DFT results

We ran HISS on interstitial Ir in monoclinic HfO2 [P21/c] (net spin 0 μB at charge +3 and 1 μB at charge +2) (remark: an unsure charge correction) and found that its mass-weighted atomic displacement between the relaxed +3 and +2 charge states is 4.45 amu^½ Å and its largest atomic displacement between the +3 and +2 charge states is 0.53 Å.
When interstitial Ca in diamond cubic Si [Fd-3m] (net spin 0 μB at charge +2 and 1 μB at charge +1) is calculated with HISS, the mass-weighted atomic displacement between the relaxed +2 and +1 charge states is 0.43 amu^½ Å and the largest atomic displacement between the +2 and +1 charge states is 0.02 Å.